Calculated properties

* Zr2Nb (P4/nmm), neutral Zr-on-Nb antisite, 24-atom cell: DFT-r2SCAN DOS within ~0.4 eV of E$_F$ 1.394 states/eV per atom
* AuSn$_2$ (001) (C2/c, monoclinic), 4.3 Å film: r²SCAN+SOC (remark: doubtful: it includes the strain energy of another functional's geometry) surface energy per unit area 0.55 J/m2
* YNiGa (Pnma), neutral Ni-on-Y antisite, 24-atom cell: DFT (LDA) DOS within ~0.4 eV of E$_F$ 0.691 states/eV per atom
* WB (C2/c, monoclinic), Br dopant on a B site ($\mathrm{Br_{B}}$), 1 in 14: r²SCAN+SOC (remark: doubtful: it includes the strain energy of another functional's geometry) substitution energy E$_{sub}$ 9.42 eV
* In$_2$AlTe$_4$ (I$\bar{4}$2m, tetragonal): DFT-PBEsol DOS within ~0.2 eV of E$_F$ 0.321 states/eV per atom, stiffness matrix element C11 47.56 GPa, stiffness matrix element C12 15.22 GPa, stiffness matrix element C13 15.27 GPa, stiffness matrix element C33 12.33 GPa, stiffness matrix element C44 14.50 GPa
* SrY$_4$In$_5$ (110) (P4/mmm, tetragonal), 10.6 Å film: HISS calculated band-gap energy 0.00 eV
* SrYAu$_2$Zn$_2$ (11$\bar{2}$0) (P$\bar{3}$m1, trigonal), 4.5 Å film: DFT-r2SCAN work function Φ 3.58 eV
* Fe$_2$Co$_2$Ni (11$\bar{2}$0) (R3m, rhombohedral), 4.9 Å film: AM05 DOS within ~0.2 eV of E$_F$ 1.239 states/eV per atom, spin polarization near E$_F$ -65.80 %, largest single-site spin moment (m$_{max}$) 3.057 μ_B
* RuRh$_4$ (10$\bar{1}$1) (R$\bar{3}$m, rhombohedral), 4.6 Å film: PET-OMat-S (machine-learned potential) surface energy per unit area 2.39 J/m2
* Hf$_3$MnIr$_2$ (110) (P4/mmm, tetragonal), 4.6 Å film: DFT-r2SCAN surface energy per unit area 1.74 J/m2
* IrCu$_3$ (P6$_3$/mmc, hexagonal), neutral Ir vacancy ($\mathrm{V_{Ir}}$), 24-atom cell, Cu-rich: r²SCAN-L (remark: doubtful: it includes the strain energy of another functional's geometry) formation enthalpy 0.68 eV
* Nb$_2$PtRh$_5$ (P4/mmm, tetragonal), far pair: DFT-r2SCAN shortest Pt–Pt distance 3.852 Å
* HfIrIn (P-62m): DFT-PBEsol (remark: without LO-TO splitting) highest Γ-point phonon frequency 210 1/cm
* SnPt$_3$S$_8$ (P2/m, monoclinic), isolated sheet, 2 layers: HSE06+D3 cleaving energy 0.30 J/m2
* Pt$_2$NiTe$_6$ (P$\bar{3}$1m, trigonal): DFT-r2SCAN DOS within ~0.4 eV of E$_F$ 0.417 states/eV per atom
* Ge$_2$ZrF$_8$ (C2/m, monoclinic), isolated sheet, 3 layers: vdW-DF3-opt2 (remark: doubtful) effective mass of electrons 2.87 mₑ